Calculated properties

We ran PBE on ScGe2TaS6 (Fm-3m) and found that its density of states within about 0.2 eV of the Fermi level is 0.316 states/eV per atom.
When SrCaTi2O6 (I-42m) (-3.6% biaxial strain in the (001) plane) is calculated with MACE-MPA-0 (machine-learned potential), the energy relative to the unstrained cell is 30.04 meV/atom and the mean in-plane stress, positive in tension is -11.73 GPa.